First-principles data

optB88-vdW predicts that L12 Rh₃Ta has a total magnetic moment per atom of 0.00 μ_B/atom.
DFT (PBE) predicts that hexagonal manganese arsenide has a total magnetic moment per atom of 1.43 μ_B/atom. As measured, MnAs (P63/mmc) has a saturation moment per atom of 1.7 μB (NiAs type, 0 K).